Calculations on V_O defect in the interface region of a-Al₂O₃ on a-InGa₃Zn₂O₈ (3.2 Å from interface 1 in a-Al₂O₃, coordinated by 4 Al) with TASK (remark: one site in one model; shallow levels aren't counted; a lower structure may be missing) yield a stable charge state q for any E_F in the a-InGa₃Zn₂O₈ gap of 2 e. Calculations on an O vacancy with 2 Al substituting for 2 neighboring Hf near the a-HfO₂/a-InGa₃Zn₂O₈ interface (a-HfO₂ side of interface 1, d = 0.2 Å) with r2SCAN meta-GGA (remark: one site in one model; shallow levels aren't counted; a nearby site is lower; a lower state of another sort isn't counted) yield a stable charge state q for any E_F in the a-InGa₃Zn₂O₈ gap of 0.00 e.